Within binary-encounter-Bethe (BEB) theory on G0W0 levels//ωB97X-D3(BJ), gaseous BFI2 (name: fluorodiiodoborane) (remark: not checked against measurements) is found to have a total electron-impact ionization cross section at 70 eV of 13.0 Å², a total electron-impact ionization cross section at 100 eV of 12.2 Å², a total electron-impact ionization cross section at 200 eV of 9.19 Å², a total electron-impact ionization cross section at 500 eV of 5.22 Å² and a total electron-impact ionization cross section at 1000 eV of 3.13 Å².
gaseous Si(iPr)Cl2 (name: dichloro(isopropyl)silicon) was studied in binary-encounter-Bethe (BEB) theory on G0W0 levels//ωB97X-D3(BJ) (remark: not checked against measurements), where its total electron-impact ionization cross section at 70 eV equals 18.9 Å², its total electron-impact ionization cross section at 100 eV equals 18.0 Å², its total electron-impact ionization cross section at 200 eV equals 13.8 Å², its total electron-impact ionization cross section at 500 eV equals 7.91 Å² and its total electron-impact ionization cross section at 1000 eV equals 4.74 Å².
Within binary-encounter-Bethe (BEB) theory on G0W0 levels//ωB97X-D3(BJ), gaseous InCl(OH2) (name: aquachloroindium) (remark: not checked against measurements) is found to have a total electron-impact ionization cross section at 70 eV of 10.8 Å², a total electron-impact ionization cross section at 100 eV of 10.5 Å², a total electron-impact ionization cross section at 200 eV of 8.53 Å², a total electron-impact ionization cross section at 500 eV of 5.17 Å² and a total electron-impact ionization cross section at 1000 eV of 3.19 Å².
gaseous Ir(PF3) (name: (trifluorophosphine)iridium) was studied in binary-encounter-Bethe (BEB) theory on G0W0 levels//ωB97X-D3(BJ) (remark: not checked against measurements), where its total electron-impact ionization cross section at 70 eV equals 13.4 Å², its total electron-impact ionization cross section at 100 eV equals 13.5 Å², its total electron-impact ionization cross section at 200 eV equals 11.3 Å², its total electron-impact ionization cross section at 500 eV equals 7.03 Å² and its total electron-impact ionization cross section at 1000 eV equals 4.37 Å².
Within binary-encounter-Bethe (BEB) theory on G0W0 levels//ωB97X-D3(BJ), gaseous Ni(PF3)4 (name: tetrakis(trifluorophosphine)nickel) (remark: not checked against measurements) is found to have a total electron-impact ionization cross section at 70 eV of 24.8 Å², a total electron-impact ionization cross section at 100 eV of 26.7 Å², a total electron-impact ionization cross section at 200 eV of 24.8 Å², a total electron-impact ionization cross section at 500 eV of 16.7 Å² and a total electron-impact ionization cross section at 1000 eV of 10.7 Å².